First-principles data

transition state for the gas-phase ligand-exchange reaction SiH2ClCH2CH3 + Zn(C2H5)2 → SiH2(CH2CH3)2 + Zn(C2H5)Cl, on the singlet potential energy surface | ωB97X-D3(BJ) | incipient Zn–Cl bond distance: 2.50 Å | Mayer bond order of the incipient Zn···Cl bond: 0.36
GaN, Li-Ca pair (LiGa–CaGa), charge -2, spin 1/2, about Cs symmetry, nucleus: Ca with 5 N at 2.19 to 2.93 Å, part of the defect, 2.19 Å from the atom with the most spin | DFT-HSE06 (remark: the isotropic part lacks core polarization) | ⁴³Ca Fermi contact coupling: -25.4 MHz | anisotropic ⁴³Ca hyperfine constant b (A∥ = a + 2b): -6.80 MHz
bare Cu(111), Zr atom (bonded to 4 N, and to Cu of the surface) of intact adsorbed Zr(NEtMe)4, coverage 0.67 per nm² | PBEsol ΔSCF on r2SCAN+rVV10 geometries (remark: not checked against measurements; less sure for a transition metal in a compound) | core-level Zr 3d5/2 binding-energy shift (relative to Zr bonded to 4 N in gaseous Zr(NEtMe)4, after adding the adsorbate-free surface's work function): 0.27 eV
InN (P63mc) at a doping level of 2.0×10²¹ cm⁻³ (6.25% substitution of N by O), periodic neutral impurities, r2SCAN lattice of the undoped host, spin-orbit coupling neglected | HSE06 on r2SCAN geometries (remark: not checked against measurements) | impurity scattering potential for electrons (rms matrix element times cell volume) at q = 0.55 Å⁻¹ and 1.44 eV from the conduction band edge: 45 eV Å³